crystal, space group, case, functional, remark, result
Cd4Hg2SSe5, "P3m1, No. 156", +1% uniaxial strain parallel to [0001], Stillinger-Weber (force field), -, energy relative to the unstrained structure 0.707 meV per atom; uniaxial tensile stress (negative in compression) 0.819 GPa
BaCuH6In, "F-43m, No. 216", -, PET-OMat-S (machine-learned potential), -, Hill shear modulus 26.05 GPa; VRH Young's modulus 66.49 GPa; elastic modulus C11 78.55 GPa; elastic modulus C12 34.93 GPa; elastic modulus C44 29.34 GPa
Fe4Ni, "Fmmm, No. 69", +2% (001) biaxial strain, WC, -, electronic density of states near the Fermi level (within about 0.2 eV) 1.017 states/eV per atom; spin polarization near the Fermi level -7.01 %; maximum spin magnetic moment on a single atom 2.517 μB
IrO6W, "P4/mmm, No. 123", -1.2% uniaxial strain parallel to [001], DFT-r2SCAN, -, volume 13 A^3/atom
BiSbTe3, -, "nanosheet, both in-plane lattice constants changed by -0.5%", DFT-PBE, -, directional harmonic mean hole mass ⟨1/m_h*⟩⁻¹ 0.651 m₀
C6Si5Sn, "Pm, No. 6", -, DFT-PBE, doubtful, directional harmonic mean hole mass ⟨1/m_h*⟩⁻¹ 0.561 m₀
Li2O6OsPt, "R-3, No. 148", "ε_biax = -3% in the (0001) plane, all other strains zero", DFT-PBE, -, electronic density of states near the Fermi level (within about 0.2 eV) 0.405 states/eV per atom; half-trace of the in-plane stress tensor (compression negative) -11.26 GPa
Ge3Ni4Si, "Pm, No. 6", +1% (001) biaxial strain, DFT (LDA), -, electronic density of states near the Fermi level (within about 0.2 eV) 0.311 states/eV per atom